{"formula": "CdZnIn₄O₈", "sg": "R3m, No. 160", "case": "neutral H interstitial, 28-atom supercell, elemental reference states", "xc": "SevenNet-0 (machine-learned potential)", "E_form [eV]": -0.22}
{"formula": "SrCaMgAsSb", "sg": "Cmc2₁, No. 36", "case": "(100) facet, t_film = 4.5 Å", "xc": "DFT (r2SCAN)", "surface energy per unit area [J/m^2]": 0.76}